DFT results

r2SCAN with a full core hole gives an O atom (neighbours Ga at 1.84 Å (which has 4 O), Ga at 1.96 Å (5 O), In at 2.11 Å (5 O); 2.43 Å from the defect) at an O vacancy (charge +2; the missing O was bonded to 1 In, 1 Ga and 1 Zn; nearest metals In at 2.5 Å, Zn at 2.7 Å, Ga at 2.8 Å, Zn at 3.0 Å and In at 3.1 Å) in low-density amorphous InGaZnO$_{4}$ (5.24 g/cm³) (remark: such values missed their lab check; a learned potential made the glass) an O K-edge XANES onset shift (same atom, with defect minus without) of -0.20 eV and an O K-edge absorption centroid shift relative to the same atom without the defect of -0.08 eV.